PBEsol on HSE06 geometries gives a nearest-neighbor O_i–Zr_Ga pair in beta-Ga2O3 (S = 1/2 center of charge 0 and roughly C1 symmetry, on the Ga site coordinated by 6 O at 2.00 Å on average) (remark: this charge is never the stable one) a total gallium spin population of -0.01 electrons, a total oxygen spin population of 1.02 electrons and a total zirconium spin population of -0.01 electrons. r2SCAN on HSE06 geometries gives a nearest-neighbor Mn_Ga–In_Ga pair in GaN (q = -1, S = 5/2, approximate Cs symmetry) a total gallium spin population of 0.13 electrons, a total indium spin population of 0.01 electrons, a total manganese spin population of 4.47 electrons and a total nitrogen spin population of 0.40 electrons. PBEsol on HSE06 geometries gives a nearest-neighbor V_Ga–W_In pair in InGaZnO4 (space group #10) (Ga/Zn order: rows, net charge: -1, spin: 1/2, site: In (6 O, d_avg = 2.19 Å), approx. point group: C1) (remark: sensitive to the k-mesh) a total gallium spin population of 0.01 electrons, a total indium spin population of 0.06 electrons, a total oxygen spin population of 0.26 electrons, a total tungsten spin population of 0.66 electrons and a total zinc spin population of 0.01 electrons. r2SCAN on HSE06 geometries gives Ga on In's site next to N on O's site in bixbyite In2O3 (space group Ia-3) (charge 0, spin 1/2, on the In site with 6 O at a mean 2.19 Å, about C1 symmetry) a total gallium spin population of -0.01 electrons, a total indium spin population of 0.00 electrons, a total nitrogen spin population of 0.82 electrons and a total oxygen spin population of 0.19 electrons. DD-PBE0 on HSE06 geometries gives a Ga_Ge center in rutile GeO2 (space group #136) (q = 0, S = 1/2, approximate Cs symmetry) a total gallium spin population of -0.01 electrons, a total germanium spin population of -0.02 electrons and a total oxygen spin population of 1.03 electrons. PBEsol on HSE06 geometries predicts that Ga on Mg's site next to N on O's site in MgO (space group Fm-3m) (charge +1, spin 1/2, about C2v symmetry) has a total gallium spin population of -0.01 electrons, a total magnesium spin population of 0.05 electrons, a total nitrogen spin population of 0.67 electrons and a total oxygen spin population of 0.29 electrons.